PBE0 gives the Y$_\text{Al}$-Li$_\text{Al}$ complex in aluminum nitride (AlN) (remark: the host may rearrange around Li_Al–Y_Al(+1)) a (−/+) level relative to the valence band maximum of 1.50 eV. hybrid DFT (HSE06) predicts that V$_\text{Nb}$ in Nb$_2$Ca$_4$O$_9$ (P2$_1$/c, No. 14) (4e Wyckoff site, (x, y, z) = (0.33, 0.51, 0.16)) has a (2+/3+) level relative to the valence band maximum of 1.43 eV, a (2+/3+) level's depth below the conduction band minimum of 3.52 eV, a (3−/−) level relative to the valence band maximum of 2.03 eV, a (3−/−) level's depth below the conduction band minimum of 2.92 eV, a (5−/3−) level relative to the valence band maximum of 3.28 eV and a (5−/3−) level's depth below the conduction band minimum of 1.67 eV. r2SCAN with HSE06 band edges gives Sn$_\text{i}$ in Ruddlesden–Popper Sn$_2$Ba$_3$O$_7$ (remark: further charges may be stable) a (2+/4+) level relative to the valence band maximum of 2.10 eV, a (2+/4+) level's depth below the conduction band minimum of 1.44 eV, a (+/2+) level relative to the valence band maximum of 3.47 eV, a (+/2+) level's depth below the conduction band minimum of 0.07 eV, a (0/+) level relative to the valence band maximum of 3.52 eV and a (0/+) level's depth below the conduction band minimum of 0.02 eV. hybrid DFT (HSE06) gives Al$_\text{Ge}$ in thortveitite-type scandium pyrogermanate (remark: further charges may be stable; The perfect crystal gains by a distortion that a defect or a carrier set off in another calculation, so it is probably unstable at 0 K, and these numbers are for the undistorted form) a (−/2+) level relative to the valence band maximum of 1.50 eV and a (−/2+) level's depth below the conduction band minimum of 4.84 eV.